First-principles data

crystal & system & theory & remark & result \\
\hline
α-cristobalite SiO$_2$(101) functionalized with 4.9 NH$_2$ groups per square nanometer & reaction N-H* + SiH(NMe2)3 → N-SiH(NMe2)2* + HNMe2 (first ligand exchange), cell area 1.63 nm² & r²SCAN+rVV10 & the surface is metastable, as it has a lower form & theoretical gap of the thin slab with its surface states (before the step) 5.43 eV; theoretical gap of the thin slab with its surface states (at the transition state) 4.10 eV; theoretical gap of the thin slab with its surface states (after the step, with any gaseous product gone) 4.44 eV \\
hydrogen-terminated silicon (110) with one Si-H bond per top-layer atom & etch step (*Si)SiF3 → *SiF + SiF2(g) (SiF2 leaving; once the site has reacted with 2 HF), cell area 1.25 nm² & HSE06-D3(BJ)//r²SCAN+rVV10 & its k-points omit Γ, so the gap may be too wide & theoretical gap of the thin slab with its surface states (before the step) 2.50 eV; highest occupied level of the slab (before the step, relative to vacuum) -5.80 eV; lowest unoccupied level of the slab (before the step, relative to vacuum) -3.30 eV; theoretical gap of the thin slab with its surface states (at the transition state) 2.13 eV \\